Calculated properties

1. wurtzite gallium mononitride, interstitial platinum, charge +3, spin 1/2, about C1 symmetry, nucleus: Ga with 4 N at 1.82 to 2.09 Å and 1 Pt at 2.40 Å, 2.4 Å from the atom with the most spin: HSE06 (remark: this charge is never the stable one; the isotropic part lacks core polarization) gallium-69 hyperfine parameter along the principal axis of weakest coupling -26.7 MHz, gallium-69 hyperfine parameter along the principal axis of second-strongest coupling -30.5 MHz, ⁶⁹Ga principal hyperfine coupling constant (largest in magnitude) -31.3 MHz
2. β-gallium sesquioxide (C2/m), bismuth dopant on a gallium site, charge +1, spin 1/2, on the Ga site with 6 O at a mean 2.00 Å, about Cs symmetry, nucleus: Ga with 6 O at 1.91 to 2.12 Å, 3.16 Å from the atom with the most spin, mean of 2 alike: HSE06 (remark: the isotropic part lacks core polarization) gallium-69 hyperfine parameter along the principal axis of weakest coupling -12.6 MHz, gallium-69 hyperfine parameter along the principal axis of second-strongest coupling -13.3 MHz, ⁶⁹Ga principal hyperfine coupling constant (largest in magnitude) -13.6 MHz
3. zinc-blende GaAs (F-43m), Si on As's site next to a vacancy of As, charge +1, spin 1/2, about Cs symmetry, nucleus: Ga with 1 Si at 2.35 Å and 2 As at 2.42 Å, 4.32 Å from the atom with the most spin: HSE06 (remark: this charge is never the stable one; the isotropic part lacks core polarization) gallium-69 hyperfine parameter along the principal axis of weakest coupling 4.36 MHz, gallium-69 hyperfine parameter along the principal axis of second-strongest coupling 4.73 MHz, ⁶⁹Ga principal hyperfine coupling constant (largest in magnitude) 35.9 MHz